amorphous Si3N4 with 4.3×10¹⁴ cm⁻² NH2 and 4.3×10¹⁴ cm⁻² NH, reaction aniline → NHPh* + H* (by N-H scission, opening one of the surface's Si-N bonds), at a gas pressure of 10 Pa, in a 1.16 nm² simulation cell by transition-state theory on rev-vdW-DF2//r²SCAN+rVV10 (remark: this method missed its lab check on sticking probabilities; its edge-sharing tetrahedra may be unusually reactive; one patch of a glass that a learned potential made; the slab has a lower form) → log10 of the back-reaction rate constant in s⁻¹ at 250 °C 0.8
a-InGaZnO4, O atom (bonded to 1 In and 3 Ga; to 1 In and 2 Ga without the defect; 3.44 Å from the defect) at an O vacancy holding one H (charge -1; as H on metal; the missing O was bonded to 1 In, 1 Ga and 2 Zn; nearest metals Ga at 2.0 Å, In at 2.1 Å, Zn at 2.3 Å, Zn at 2.4 Å and In at 3.6 Å) by r2SCAN meta-GGA (remark: not checked against measurements; a learned potential made the glass; it may ionize in a larger cell; metals trap two of the electrons, and in HSE06 such forms are almost never as stable as charge +1; without the cell's charged background, about 0.2 eV higher per unit of positive charge; with the core hole its sign may differ) → initial-state O 1s core-level binding energy shift relative to the O average in the defect-free film 0.21 eV, initial-state O 1s core-level binding energy shift relative to the same atom in the defect-free structure 0.37 eV
gaseous P(OMe)2, name: dimethoxophosphorus by ωB97X-D3(BJ) → distance between the central P atom and a coordinating O atom 1.630 Å, O–P–O interatomic angle 104 °
wurtzite aluminum nitride, C diffusing interstitially, path: the lowest for long-range travel within one plane, charge +2 by r2SCAN meta-GGA (remark: a rival form or path lies close; not checked against measurements) → activation energy for migration under hydrostatic strain, volume change -1.5% 1.320 eV, activation energy for migration under hydrostatic strain, volume change +1.5% 1.472 eV, Em at -2% biaxial (001) in-plane strain 1.113 eV, Em at +2% biaxial (001) in-plane strain 1.635 eV, Em under [100] uniaxial stress at -1% strain (most favourable orientation) 1.269 eV, Em under [100] uniaxial stress at +1% strain (most favourable orientation) 1.376 eV
monoclinic ZrO2(-111), hydroxylated (4.5 bridging OH per nm²), reaction HfCp(OMe)3 → Hf(C5H5)(OMe)2* + OMe* (with one of the surface's OH pulled off it and onto the Hf; HfCp(OMe)3 = (cyclopentadienyl)trimethoxohafnium), simulation cell cross-section 1.33 nm² by r²SCAN+rVV10 (remark: this method missed its lab check on barriers; includes a rearrangement of the surface) → activation energy Ea referenced to the adsorbed state 1.19 eV
low quartz (silica), P_O, C1-symmetric defect with net charge 0 by PBEsol at r²SCAN's lattice → average P–Si bond length over 2 bonds to the defect P 2.169 Å
gas-phase protolysis Co(tmeda)Cl2 + N2H4 → Co(NH2NH)(tmeda)Cl + HCl, tmeda: tetramethylethylenediamine by collision-limit rate theory on PW6B95-D3(BJ)//ωB97X-D3(BJ) (remark: the same calculation in ωB97M-V missed its lab check on rates; no saddle was found, and the real rate may be far lower) → decadic logarithm of an upper limit on the reaction rate constant in cm³ per molecule per second at 100 °C in the high-pressure limit -27.9, decadic logarithm of an upper limit on the reaction rate constant in cm³ per molecule per second at 200 °C in the high-pressure limit -24.1, decadic logarithm of an upper limit on the reaction rate constant in cm³ per molecule per second at 300 °C in the high-pressure limit -21.6, decadic logarithm of an upper limit on the reaction rate constant in cm³ per molecule per second at 400 °C in the high-pressure limit -19.8
the reaction Mo(C6H6)* → Mo* + C6H6* on Si-terminated Mo3Si(110) by r²SCAN+rVV10//rev-vdW-DF2 (remark: the same calculation in rev-vdW-DF2 missed its lab check; a much lower path may exist; DFT didn't follow the whole path) → activation energy (Ea) relative to the adsorbed reactant state 2.66 eV